Calculated properties

crystal & symmetry & method & E$_{f}$ [eV atom⁻¹] \\
\hline
BaAl$_{2}$Se$_{4}$ & I4/m & MACE-MPA-0 (machine-learned potential) & -1.3 \\
La3YSb4 & Cmmm & MACE-MPA-0 (machine-learned potential) & -1.2 \\